Computed values

Calculations on heavily Be-doped GaN (P6₃mc) at a doping level of 9.2×10²⁰ cm⁻³ (2.08% of Ga replaced) (neutral dopants in a periodic supercell, undoped r2SCAN lattice parameters, without SOC) with r2SCAN meta-GGA (remark: the same calculation in HSE06 missed its lab check) yield a ΔEBM (pristine host, rigid-band model, equal hole density) of 0.229 eV, a plasma effective mass of holes (undoped host, rigid bands, same carrier density) of 1.46 m₀ and a bare plasma energy for the same number of holes in the rigid bands of the undoped host of 0.931 eV.